DFT results

At the r2SCAN level, TaMo2Ga2B4 [P4_2/mmc, #131] shows a formation energy per atom of -0.46 eV atom⁻¹.